* AuRhCaSi2 (I-4m2, no. 119): r2SCAN absorption cross section per unit volume of a small sphere in water from 400 to 700 nm 26 μm²/μm³, absorption cross section per unit volume of a small sphere in water from 700 to 1350 nm 6.0 μm²/μm³
* Mn3TeO8 (P1, no. 1): r2SCAN+U energy offset ΔE to the next same-spin valence band 0.36 eV
* La2O5C (Ama2, no. 40): r2SCAN shifted to the HSE06 gap refractive index in the long-wavelength limit 1.86, electronic dielectric constant 3.46, real part of the complex refractive index at 589 nm 1.89, double refraction at long wavelengths 0.062, optical anisotropy Δn (589 nm) 0.064, Abbe's number 45
* ZnAu2Sc2 (P4/mbm, no. 127): r2SCAN reflectivity (450 nm) 50 %, reflectivity (550 nm) 55 %, reflectivity (633 nm) 54 %, reflectivity (650 nm) 55 %
* FeMn3 (Cmcm, no. 63): r2SCAN site-averaged Fe spin moment (incl. induced contributions) 2.28 Bohr magnetons
* In2GeTe (I-42d, no. 122): r2SCAN+rVV10 electric field gradient (EFG) Vzz at indium nuclei -22.4 ×10²¹ V/m², ηQ(In) 0.47, absolute value of eQV_zz/h at the indium nucleus 417 MHz, highest In NQR frequency 68.3 MHz, electric field gradient (EFG) Vzz at germanium nuclei -0.40 ×10²¹ V/m², ηQ(Ge) 0.00
* Al2PtSrGe (I4mm, no. 107): r2SCAN real relative permittivity (n² − k²) at 633 nm 9.7, imaginary part of the relative permittivity at 633 nm 20
* GaCu3La2 (Fmmm, no. 69): r2SCAN ρλ figure of merit along the worst transport axis 27.1 ×10⁻¹⁶ Ω m²
* Sc4NiZn (F-43m): r2SCAN electric field gradient (EFG) Vzz at nickel nuclei 8.07 ×10²¹ V/m², ηQ(Ni) 0.00, absolute value of eQV_zz/h at the nickel nucleus 31.6 MHz, highest Ni NQR frequency 15.8 MHz, electric field gradient (EFG) Vzz at zinc nuclei 0.53 ×10²¹ V/m², ηQ(Zn) 0.00
* Pt2PdGa (Fmmm): r2SCAN elastic stiffness C11 259 GPa, elastic stiffness C12 188 GPa, elastic stiffness C13 194 GPa, elastic stiffness C22 236 GPa, elastic stiffness C23 175 GPa, elastic stiffness C33 285 GPa
* orthorhombic AgF2: r2SCAN dE_g/dP -25.0 meV/GPa, calculated volumetric deformation potential of the energy gap 1.37 eV, calculated rate of change of the minimum vertical gap with the natural logarithm of volume 0.88 eV, volume dependence of the magnetic moment, ∂ln m/∂ln V -0.11, bulk modulus B 54.9 GPa
* Hf3AsP2 (P63/mmc, no. 194): r2SCAN enthalpy of formation -1.33 eV atom⁻¹
* AuNaI6 (P-1, no. 2): r2SCAN+rVV10 valence band DOS mass 3.3 m_0, effective density of states at the valence band edge at 300 K 1.5e+20 cm^-3, energy offset between the first and second valence bands 0.08 eV
* Ir4La2SbAs3 (P-4m2, no. 115): r2SCAN calculated fundamental gap including spin–orbit effects 0.00 eV
* GaRbS2 (C2/c, no. 15): r2SCAN+rVV10 bulk elastic modulus 35 GPa
* La8Si5Sb (I-4): r2SCAN unscreened plasma frequency 1.34 eV, Fermi velocity vF (rms) 1.63 ×10⁵ m/s, ρ0 × λ 50.6 ×10⁻¹⁶ Ω m², lowest plasma frequency ωp 1.04 eV, maximum plasma energy ħω_p 1.78 eV, resistivity scaling figure of merit ρλ for the best axis 30.6 ×10⁻¹⁶ Ω m²
* AuPtLaCa (Amm2, no. 38): r2SCAN electric field gradient (EFG) Vzz at calcium nuclei 0.63 ×10²¹ V/m², ηQ(Ca) 0.82, absolute value of eQV_zz/h at the calcium nucleus 0.622 MHz, highest Ca NQR frequency 0.124 MHz, electric field gradient (EFG) Vzz at lanthanum nuclei 2.61 ×10²¹ V/m², ηQ(La) 0.98
* ZrCl (P-3m1, no. 164): r2SCAN+rVV10 unscreened plasma frequency 2.27 eV, Fermi velocity vF (rms) 3.53 ×10⁵ m/s, ρ0 × λ 34.3 ×10⁻¹⁶ Ω m², lowest plasma frequency ωp 0.15 eV, maximum plasma energy ħω_p 2.78 eV, resistivity scaling figure of merit ρλ for the best axis 22.9 ×10⁻¹⁶ Ω m²
* Ti5Sn3S (P63/mcm): r2SCAN G 76.0 GPa, Young's modulus 189 GPa, Poisson coefficient 0.24, mass per unit volume 6.49 g/cc, bulk modulus B 120 GPa, universal anisotropy index A^U 0.02
* IrBa2F8 (C2/m, no. 12): r2SCAN mass per unit volume 5.16 g/cc
* Zr2NiN2 (I4/mmm, no. 139): r2SCAN electric field gradient (EFG) Vzz at nickel nuclei 3.03 ×10²¹ V/m², ηQ(Ni) 0.00, absolute value of eQV_zz/h at the nickel nucleus 11.9 MHz, highest Ni NQR frequency 5.93 MHz, electric field gradient (EFG) Vzz at zirconium nuclei 3.71 ×10²¹ V/m², ηQ(Zr) 0.00
* Li2ReCl6 (Pnnm): r2SCAN conduction-band density-of-states effective mass 9.5 m_0, Nc at 300 K 7.4e+20 cm^-3, E(next same-spin CB) − E(lowest CB) 0.00 eV, hole mass 13 m_0, valence band DOS mass 7.6 m_0, effective density of states at the valence band edge at 300 K 5.2e+20 cm^-3
* PdHgRbF6 (C2, no. 5): HSE06 magnitude of the largest Pd magnetic moment within atomic spheres 0.62 Bohr magnetons, magnitude of the largest F magnetic moment within atomic spheres 0.11 Bohr magnetons
* Al2CuSr2 (Immm, no. 71): r2SCAN electric field gradient (EFG) Vzz at strontium nuclei 3.82 ×10²¹ V/m², ηQ(Sr) 0.83, absolute value of eQV_zz/h at the strontium nucleus 28.1 MHz, highest Sr NQR frequency 4.42 MHz, electric field gradient (EFG) Vzz at copper nuclei 2.08 ×10²¹ V/m², ηQ(Cu) 0.81